Calculated properties

formula & symmetry & system & method & remark & result \\
\hline
WV2O6 & P42/mnm & As substituting for V, 1 in 8 & hybrid DFT (HSE06) & - & electronic density of states near the Fermi level (within about 0.4 eV) 0.000 states/eV per atom; total spin moment per cell 14 Bohr magnetons; max. atomic spin moment m$_{s}$ 1.679 Bohr magnetons \\
hexagonal Mg$_{3}$Pd & P6$_{3}$cm & neutral V$_{Mg}$ center (site 2 of 4), calculated in a cell of 24 atoms & DFT (r2SCAN) & - & electronic density of states near the Fermi level (within about 0.4 eV) 0.419 states/eV per atom \\
MgYAuAg & - & (110)-oriented film, t ≈ 7 Å, outermost Ag atoms replaced with Cu & HSEsol & - & electronic density of states near the Fermi level (within about 0.2 eV) 0.460 states/eV per atom \\
tetragonal Sc$_{5}$ZrAu$_{4}$ & P4/mmm & - & r2SCAN+D3(BJ) & - & atomic volume 19.9 Å^3/atom \\
monoclinic Zr$_{2}$VS$_{4}$Te$_{2}$ & Cm & atomically thin sheet, 1 monolayer & r2SCAN+D3(BJ) & - & net spin moment 0.17 Bohr magnetons per atom \\
tetragonal AgAlSiS$_{4}$ & I-4 & Ga$_{Al}$ center, site fraction 1/5 & DFT (r2SCAN) & - & substitutional energy 1.08 eV \\
tetragonal WIr & P4/mmm & (110) face, thickness t = 5.8 Å & WC & doubtful: it includes the strain energy of another functional's geometry & surface energy 3.95 J m⁻² \\
MnTiF6 & Fm-3m & (001) surface, 7.9 Å film & HISS & - & valence band maximum below the vacuum level 9.63 eV \\
α-Sr2VO4 & I4/mmm & - & PBEsol+DMFT & - & largest long-lived d-shell local moment in the paramagnetic state 0.691 Bohr magnetons; max. d-shell μ$_{inst}$ 1.577 Bohr magnetons \\
monoclinic TlInTiF$_{6}$ & Cm & (010) face, thickness t = 6.0 Å & DFT (r2SCAN) & - & valence band maximum below the vacuum level 6.22 eV \\
tetragonal CrGeO$_{4}$ & I4$_{1}$md & (100) face, thickness t = 9.3 Å & DFT-PBEsol & - & work function Φ 5.85 eV \\
hexagonal CaMg$_{14}$Zr & P-6m2 & - & DFT (r2SCAN) & - & unit cell dimension a 6.502 Å; length of lattice vector c 10.27 Å \\
orthorhombic Li$_{3}$ClI$_{2}$ & Imm2 & (100) face, thickness t = 8.6 Å & hybrid DFT (HSE06) & - & surface energy 0.12 J m⁻² \\
monoclinic ordered Na$_{0.5}$Li$_{0.5}$Mg$_{2}$InSe$_{4}$ & Pm & - & DFT (r2SCAN) & - & average bond length from Na to its 4 closest atoms 2.743 Å; average bond length from Li to its 4 closest atoms 2.591 Å \\
trigonal ordered Hf$_{0.25}$Zr$_{0.5}$Ti$_{0.25}$Se$_{2}$ & P3m1 & Cl$_{Se}$ center (site 7 of 8), site fraction 1/32 & r2SCAN+D3(BJ) & - & unit cell dimension a 3.712 Å; length of lattice vector c 24.54 Å; average of the 3 shortest interatomic distances from the doping site 2.666 Å; ΔV$_{atom}$/V$_{atom}$ -0.605 % \\
monoclinic HfTi$_{2}$CrC$_{4}$ & C2/m & - & DFT (r2SCAN) & - & net spin moment 0.23 Bohr magnetons per atom \\
orthorhombic Mg$_{3}$Y$_{2}$Co$_{2}$ & Cmmm & (100) face, thickness t = 9.3 Å & DFT-PBEsol & - & surface energy 1.24 J m⁻² \\
orthorhombic Co$_{3}$Ru$_{3}$Ni$_{2}$Cu$_{6}$ & Amm2 & - & SevenNet-0 (machine-learned potential) & doubtful: it relaxed to a cell whose proportions differ from the given one's by over 8% & compression modulus 160 GPa \\
monoclinic ordered Zr$_{0.5}$Ti$_{0.5}$Se$_{2}$ & P2/m & Rh$_{Ti}$ center, 25% Rh doping & r2SCAN+D3(BJ) & - & electronic density of states near the Fermi level (within about 0.4 eV) 0.252 states/eV per atom \\
triclinic ordered In$_{0.5}$Al$_{0.5}$Se & P-1 & - & HSE12s & - & hole effective mass m$_{h}$* harmonically averaged over directions 0.307 m0 \\
Nb3Ru4In & R-3m & Sc substituting for Nb (8-fold site), 1 in 12 & MS1 & - & electronic density of states near the Fermi level (within about 0.4 eV) 0.891 states/eV per atom \\
orthorhombic Ti$_{6}$InBi & Amm2 & neutral V$_{Ti}$ center (site 3 of 4), calculated in a cell of 32 atoms & DFT-PBEsol & - & electronic density of states near the Fermi level (within about 0.4 eV) 1.281 states/eV per atom \\
Pb$_{2}$SnS$_{3}$ & - & (100)-oriented film, ~8 Å thick ({110} of the parent cubic lattice), outermost Pb replaced by Cd & r2SCAN+rVV10 & - & electron affinity (EA) 4.06 eV \\
cubic Sr$_{2}$Ca$_{6}$Ir & Fm-3m & (111) face, thickness t = 6.5 Å & hybrid DFT (HSE06) & doubtful: it includes the strain energy of another functional's geometry & surface energy 0.36 J m⁻² \\